First-principles data

Cd<sub>4</sub>Zn<sub>2</sub>S<sub>3</sub>Te<sub>3</sub> (#8), (001)-plane biaxial strain: +1%; DFT-HSE06; d<sub>max</sub> from S to its first coordination shell 2.611 angstrom; lattice strain perpendicular to the (001) planes -0.773 %
C<sub>2</sub>N<sub>4</sub>O<sub>4</sub>S<sub>3</sub> (#15), under 1.5 GPa; r2SCAN+D3(BJ); d<sub>max</sub> from S to its first coordination shell 1.713 angstrom; volume change -8.401 %
InS (#58); DFT-r2SCAN; d<sub>max</sub> from S to its first coordination shell 2.559 angstrom
C<sub>8</sub>H<sub>16</sub>N<sub>2</sub>O<sub>8</sub>S<sub>2</sub> (#2), uniaxially strained by -0.5% along [001]; HSE06+D3; d<sub>max</sub> from S to its first coordination shell 1.337 angstrom
ordered CuVSe<sub>1.5</sub>S<sub>1.5</sub> (#6), uniaxially strained by -0.75% along [001]; r2SCAN+D3(BJ); d<sub>max</sub> from S to its first coordination shell 2.389 angstrom; mean strain normal to the load axis 0.243 %
Y4SnSbS2 (P2/m), -2.4% biaxial strain parallel to (010); DFT-r2SCAN; d<sub>max</sub> from S to its first coordination shell 2.893 angstrom; lattice strain perpendicular to the (010) planes 1.867 %
V<sub>5</sub>Se<sub>2</sub>S<sub>2</sub> (#12), (001)-plane biaxial strain: +3.6%; DFT-r2SCAN; d<sub>max</sub> from S to its first coordination shell 2.528 angstrom; lattice strain perpendicular to the (001) planes -2.217 %
CZGS (Ama2), -1.5% biaxial strain parallel to (100); DFT-r2SCAN; d<sub>max</sub> from S to its first coordination shell 2.434 angstrom; lattice strain perpendicular to the (100) planes 1.677 %
Bi<sub>2</sub>SO<sub>5</sub> (#1), under 7.5 GPa; DFT-HSE06; d<sub>max</sub> from S to its first coordination shell 1.518 angstrom; volume change -12.02 %
C<sub>13</sub>H<sub>6</sub>S<sub>12</sub> (#2); HSE06+D3; d<sub>max</sub> from S to its first coordination shell 1.827 angstrom
TiPt<sub>3</sub>S<sub>3</sub>Te<sub>4</sub>Se (#8), (100)-plane biaxial strain: +0.8%; r2SCAN+D3(BJ); d<sub>max</sub> from S to its first coordination shell 2.453 angstrom; lattice strain perpendicular to the (100) planes -1.142 %
C<sub>22</sub>H<sub>24</sub>S<sub>2</sub> (#2), under 1.5 GPa; HSE06+D3; d<sub>max</sub> from S to its first coordination shell 1.733 angstrom; volume change -9.820 %